Simulation summary

[LDA] ZrCuSiP in P4/nmm, (100) surface, 5.3 Å film: DOS near EF (about ±0.2 eV) = 0.686 states/eV per atom
[LDA] Co1 Pt1 in R-3m: DOS near EF (about ±0.2 eV) = 1.045 states/eV per atom, ⟨vF⟩ = 4.003 10⁵ m/s, spin polarization near the Fermi level = -60.93 %, maximum spin magnetic moment on a single atom = 1.827 Bohr magnetons; vs lab value: Co1 Pt1 (CuAuI type, P4/mmm): ordered moment 1.6 μB (for Co, ordered)
[PBEsol] TaWC2 in C2/m, (010) surface, 7.8 Å film: DOS near EF (about ±0.2 eV) = 0.448 states/eV per atom
[PBEsol] Ta in Im-3m, (111) surface, 7.6 Å film: DOS near EF (about ±0.2 eV) = 1.189 states/eV per atom